First-principles data

Crystal; Space group; Case; Functional; Remark; Result
As2B3In3N4; Amm2; -; r²SCAN+D3(BJ); -; V/N 17 Å3/atom
CdFe4GaNi2; P-4m2; -; PBEsol; -; V/N 12 Å3/atom
BaSrLa2N2O2; R3m; R3m order with 10% unlike pairs; PBEsol; -; E_rel (reference: R3m ordering, 40% unlike pairs) 39.34 meV/atom
C26H26F2N2S3; P-1; -; PBEsol+D3(BJ); doubtful; reciprocal of the direction-averaged inverse hole effective mass 3.903 m_0